Simulation summary

PdV<sub>2</sub>N (#194) by PET-MAD-S 1.6 (machine-learned potential) → formation energy -0.79 eV/atom
NaLuO2 (P63/mmc) by r2SCAN+D3(BJ)-ATM → formation energy -3.08 eV/atom
Zn<sub>5</sub>Ga<sub>2</sub>Ag (#139) by DFT-r2SCAN → formation energy 0.06 eV/atom
HfInNaF<sub>6</sub> (#149) by PET-MAD-S 1.6 (machine-learned potential) → formation energy -3.34 eV/atom
AuCa<sub>4</sub> (#221) by DFT-PBEsol → formation energy -0.29 eV/atom
NbKO<sub>2</sub> (#160) by RPA@r2SCAN → formation energy -2.26 eV/atom
NiTeSe (#31) by DFT-PBEsol → formation energy -0.25 eV/atom
Fr2AgSbBr2Cl4 (I4/mmm) by PET-MAD-S 1.6 (machine-learned potential) → formation energy -1.46 eV/atom